Simulation summary

[harmonic transition-state theory on rev-vdW-DF2] the reaction AlCl3* → AlCl2* + Cl* on Al-terminated Al3Ti(110) precovered with 8.6 CH3 per nm², 1.4 nm² cell (remark: this method missed its lab check on clean surfaces' barriers; the layer has a lower arrangement that the search missed; the barrier may be far too high, as the path may not begin at the reactant's lowest pose; the surface itself rearranges; counts from the reactant's rearranged layer; the top may be too high, as its layer is in a higher form than the reactant's; the layer is metastable; only an estimate, as no saddle converged; may be too fast, as any rise to the separated fragments isn't counted): log10 of the reaction probability per collision from the gas (300 °C, if the layer doesn't block it) = -16.6
[HSE06] ordered PbZr0.5Ti0.5O3 in R3m, Co-on-Zr substitution (remark: this charge state isn't settled): distance from the Co atom to its nearest neighbour, O (charge -3) = 2.14 Å, displacement of the Co atom from the lattice site (charge -3) = 0.20 Å
[ωB97M-V//r2SCAN+rVV10] bare InN(11-20) surface, reaction NH3(g) → NH2* + H* (dissociative adsorption; NH2 goes to the In atom and H to the N atom) at two bonded surface atoms (bare In and bare N), surface supercell of 1.40 nm² (remark: r2SCAN+rVV10 missed its lab check on barriers): activation barrier (from the adsorbed state) = 1.30 eV, transition-state energy (relative to the separated reactants) = -0.27 eV, reverse barrier = 1.21 eV
[LAK on r2SCAN geometries] Ga-Zn-O in the amorphous phase (Ga:Zn at. ratio 1:1), O atom (bonded to 2 Ga and 2 Zn; to 2 Ga and 1 Zn without the defect; 3.65 Å from the defect) at an O vacancy (charge +2; the missing O was bonded to 1 Ga and 3 Zn; nearest metals Ga at 2.2 Å, Zn at 2.7 Å, Zn at 2.8 Å, Zn at 2.8 Å and Zn at 3.1 Å) (remark: such values missed their lab check; a learned potential made the glass; includes a lasting rearrangement of the glass): quadrupole coupling C_Q of ¹⁷O = 2.24 MHz
[r2SCAN+rVV10] SnS-type PbSnSeTe monolayer with Sn and Te on top and Pb and Se on the bottom, coherent polarization reversal at fixed lattice (remark: not checked against measurements): switching barrier = 1.49 meV per 4-atom cell
[PBEsol] cubic BAs in F-43m, Sb interstitial defect, ground-state configuration along the migration path (remark: not checked against measurements): relaxation volume (charge +1, Fermi level at the valence band top) = 38.5 Å³, relaxation volume (charge +1, Fermi level at the conduction band bottom) = 37.4 Å³
[RPBE on rescaled r2SCAN geometries] Ta2Si in I4/mcm, freestanding 1.76-nm-thick (101)-oriented thin film, slab of 27 atomic planes cleaved to leave Ta 0.34 Å above the underlying Si plane on each face, conduction along [1-1-1] at 300 K (remark: not checked against measurements): ballistic conductance per width (Fermi level shifted by -0.2 eV) = 5.75 G₀/nm, ballistic conductance per width (Fermi level shifted by -0.1 eV) = 5.31 G₀/nm, ballistic conductance per width (Fermi level shifted by +0.1 eV) = 5.55 G₀/nm, ballistic conductance per width (Fermi level shifted by +0.2 eV) = 6.61 G₀/nm
[r2SCAN+rVV10] a shorted capacitor of tetragonal (P4mm) PbZr0.5Ti0.5O3 (001) between Ir-ended IrAl(001) electrodes, 16 cation planes thick, ending in (Zr,Ti)O2 below and PbO above, ordered alloy, CsCl-type IrAl strained to fit the film, abrupt single-domain model, polarized away from the top interface, at the interface that the polarization points toward (remark: not checked against measurements; the electrode is strained by up to 5.7%): areal density of contacts from the film's Zr to the electrode's Ir = 12.6 per nm², shortest length of contacts from the film's Zr to the electrode's Ir = 2.75 Å, mean length of contacts from the film's Zr to the electrode's Ir = 2.76 Å, areal density of contacts from the film's Zr to the electrode's Al = 3.1 per nm², shortest length of contacts from the film's Zr to the electrode's Al = 3.35 Å, mean length of contacts from the film's Zr to the electrode's Al = 3.35 Å
[RPBE on r2SCAN+rVV10 geometries] one Y atom on free-standing monolayer 1T-HfSe2 with two Se vacancies, one in each face and as close as they can be (remark: the same calculation in r2SCAN+rVV10 missed its lab check; may not be converged; the empty opening is metastable): energy relative to the free atom (at the transition state for passing through) = -2.56 eV, energy relative to an adatom on the pristine sheet (at the transition state for passing through) = 1.18 eV
[PBEsol ΔSCF on r2SCAN geometries] bixbyite In2O3 in Ia-3, Zn on In's site next to Zn on In's site, charge 0, on the In site with 6 O at 2.13 to 2.23 Å, atom: Zn with 6 O at 2.02 to 2.33 Å, part of the defect (remark: such values missed their lab check, which had only other elements): core-level Zn 2p binding-energy shift (relative to Zn on In's site at charge -1) = 0.49 eV
[optB88-vdW on rev-vdW-DF2 geometries] unmodified platinum (111), ordered monolayer of the carboxylic acid C7H6O2 (R-COOH → RCOO* + ½ H2, R = phenyl), coverage 3.75 molecules nm⁻², 1 per surface cell (remark: not checked against measurements): reaction energy per molecule (from the uncoated surface and the gas, negative if favourable) = -0.68 eV
[r2SCAN+rVV10] hydroxylated m-HfO2(-111) surface (OH coverage: 2.3 nm⁻² terminal, 2.3 nm⁻² bridging), band of the Si-H stretch of SiH bonded to Hf and two O (one mode per cell) at the reacting site after the step O-H* + SiH3(NSi2H6) → O-SiH3* + disilazane, simulation cell of 1.3 nm² (remark: the product may have lower forms): mean length of the stretching bonds = 1.482 Å, Cartesian force constant between the bond's two atoms (along the bond) = 16.6 eV/Å²
[harmonic transition-state theory on r2SCAN+rVV10//rev-vdW-DF2] the reaction Ni(iPr-amd)2* → Ni(CH3CH(CH3)NC(CH2)NCH(CH3)CH3)(iPr-amd)* + H* on Ni/Si-terminated NiSi(111) precovered with 3.9 CH3 per nm², 1.54 nm² cell, iPr-amd: N,N'-diisopropylacetamidinate (remark: the same calculation in rev-vdW-DF2 missed its lab check on clean surfaces' barriers; an adsorbed state may be short-lived; the surface itself rearranges; the layer rearranges into a higher form than its reference, and a lower one may exist; may be too fast, as any rise to the separated fragments isn't counted): log10 of the forward rate constant in s⁻¹ (200 °C) = -4.5, log10 of the forward rate constant in s⁻¹ (300 °C) = -2.4, log10 of the forward rate constant in s⁻¹ (400 °C) = -0.9
[TASK on r2SCAN+rVV10 geometries] 2H-phase WSe2 (P63/mmc) with 2% Re-for-W substitution (dopant concentration 3.2×10²⁰ cm⁻³), no SOC, bulk layered, periodic neutral dopants at the undoped r2SCAN+rVV10 lattice constants, mm2 site (remark: not checked against measurements; another form is close in energy, and other methods may prefer it): energy of the conduction valley at 0.25 of the way from K to H relative to the band edge (undoped host) = 0.186 eV, change on doping in the energy of the conduction valley at 0.25 of the way from K to H relative to the band edge = -0.021 eV, depth of the valence valley at K below the valence band edge (undoped host) = 0.222 eV, change on doping in the depth of the valence valley at K below the valence band edge = -0.009 eV
[r2SCAN ΔSCF on r2SCAN+rVV10 geometries] bare β-Si3N4(0001), O atom (bonded to C and Si, and to Si of the surface; O-C 1.45 Å, O-Si 1.99 Å, O-surface Si 1.65 Å) of intact adsorbed Si(OEt)4, coverage 0.67 per nm² (remark: not checked against measurements; the surface is metastable, as it has a lower form; partly dissociated, with a bond stretched by over 18%): core-level O 1s binding-energy shift (relative to O bonded to C and Si in gaseous Si(OEt)4) = 1.02 eV, initial-state part of the O 1s shift (relative to O bonded to C and Si in gaseous Si(OEt)4) = 2.42 eV, final-state (screening) part of the O 1s shift (relative to O bonded to C and Si in gaseous Si(OEt)4) = -1.40 eV
[r2SCAN+rVV10] free-standing (101) slab of tetragonal (P42/nmc) ZrO2 with 6 cation layers, Ba one cation layer below the outermost, 1 Ba-for-Zr substitution and 1 missing O per 45 Å² cell, nothing adsorbed, axes of the 3.6 × 3.6 × 5.2 Å cell (remark: not checked against measurements): solution energy (taking up rock-salt BaO and giving off monoclinic ZrO2) = 0.265 eV per Ba, change on doping in the vacuum-level step (face near the dopants minus far face) = -0.56 eV